Simulation summary

crystal	symmetry	system	theory	remark	result
tetragonal NbSi2 (niobium disilicide)	No. 139	on the lattice of WSi2	PET-MAD-S 1.6 (machine-learned potential)	-	lowest optical phonon at the zone centre (negative if imaginary) 325.1 cm⁻¹
orthorhombic ordered Hf0.25Zr0.75O2	No. 38	at 10 GPa	HSE06@PBE	-	computed band gap 6.13 eV
trigonal ScB2N3	No. 156	-	LDA	doubtful: it includes the strain energy of another functional's geometry	formation energy -0.98 eV per atom
monoclinic Mg6S2SeTe3	No. 8	-	LDA	-	volume 27.3 Å³ per atom
Cu2SSe	P3m1	+0.75% uniaxial strain along [0001]	MACE-MPA-0 (machine-learned potential)	-	energy relative to the unstrained cell 0.353 meV/atom; uniaxial stress, positive in tension 0.804 GPa
Ca2TiMnO6	Fm-3m	-	SevenNet-l3i5 (machine-learned potential)	not the ground state; without LO-TO splitting	highest zone-center phonon 802 cm⁻¹
tetragonal LiScFe2O4	No. 123	at 8 GPa	r2SCAN	-	magnetic moment 0.80 μB per atom
hexagonal ordered Ge0.5Si0.5C	No. 187	+0.5% uniaxial strain along [0001]	PBE+D3(BJ)	without LO-TO splitting	highest zone-center phonon 920 cm⁻¹